First-principles data

We ran PBEsol+SOC on Ta2PtAl3 in R-3m and found that its DOS near EF (about ±0.2 eV) is 0.448 states/eV per atom.
We ran LDA on V5Ge in Cmmm and found that its DOS near EF (about ±0.2 eV) is 0.978 states/eV per atom.
When Ca5Ag4Al in P4/mmm is calculated with rev-vdW-DF2 (remark: doubtful), the DOS near EF (about ±0.2 eV) is 0.698 states/eV per atom.
We ran WC on ZrAu3 in Pmmn (under biaxial strain of +3% in the (010) plane) and found that its DOS near EF (about ±0.2 eV) is 0.537 states/eV per atom.
We ran PBEsol on Co2Ge in P-62m and found that its DOS near EF (about ±0.2 eV) is 1.392 states/eV per atom, its near-EF spin polarization is -66.05 % and its largest on-site spin moment is 1.038 μB.
We ran r2SCAN on La2Ru2PbSi in P4mm and found that its DOS near EF (about ±0.2 eV) is 0.849 states/eV per atom.
We ran r2SCAN+rVV10 on TiSnS2Se2 in P-3m1 and found that its DOS near EF (about ±0.2 eV) is 0.094 states/eV per atom.
We ran PBEsol on Zr2NiSbP in P63/mmc (under biaxial strain of +1.2% in the (0001) plane) and found that its DOS near EF (about ±0.2 eV) is 0.520 states/eV per atom, its strain energy per atom is 2.098 meV per atom and its mean in-plane stress (negative in compression) is 1.913 GPa.
When MgSnZnSe3 in P3m1 is calculated with LDA, the DOS near EF (about ±0.2 eV) is 0.060 states/eV per atom.
We ran vdW-DF-cx on ScRhPtSn in I-4m2 (under biaxial strain of +1.5% in the (110) plane) and found that its DOS near EF (about ±0.2 eV) is 0.457 states/eV per atom and its average band velocity magnitude at EF is 2.708 10⁵ m/s.
When Pd6Cu in C2/m is calculated with PBEsol, the DOS near EF (about ±0.2 eV) is 1.621 states/eV per atom.
We ran PBEsol on Na2SiSTe2 in I4mm (remark: doubtful) and found that its DOS near EF (about ±0.2 eV) is 0.257 states/eV per atom.
When FeCo7 in P4/mmm is calculated with rMS-RPBEl, the DOS near EF (about ±0.2 eV) is 0.581 states/eV per atom, the near-EF spin polarization is -55.15 % and the largest on-site spin moment is 2.766 μB.
When Sr2SnRuO6 in C2/m is calculated with PBEsol, the DOS near EF (about ±0.2 eV) is 0.487 states/eV per atom, the near-EF spin polarization is -99.18 % and the largest on-site spin moment is 1.371 μB.
When YTiPt2 in P4/mmm is calculated with AM05, the DOS near EF (about ±0.2 eV) is 0.779 states/eV per atom and the average band velocity magnitude at EF is 3.799 10⁵ m/s.
We ran LDA on NaC in Fm-3m and found that its DOS near EF (about ±0.2 eV) is 1.026 states/eV per atom, its average band velocity magnitude at EF is 3.691 10⁵ m/s and its energy difference ΔE with respect to the I41/acd phase is 2233 meV per atom.